First-principles data

Calculations on RuAsTe (P21/c) with HSE yield a calculated energy band gap of 1.66 eV.
Calculations on the (001) face of AgMoO2(AsO4) (No. 19) with r²SCAN yield a surface formation energy of 0.48 J/m².
With a model fitted to full electron-phonon transport (PBEsol, on bands fitted to HSE06's), we obtain for the scandium indium nitride ScInN2 (No. 115) an n-type PF_max (averaged over directions, model fitted to full electron-phonon matrix elements) of 14 μW/(cm K²).
With r2SCAN+rVV10, for the best-conducting or the mean polarisation, we obtain for BaCu (P63/mmc) (wavelength: 633, thickness: 10) a lowest plasmon energy (best-conducting or mean polarization) of 6.79 eV.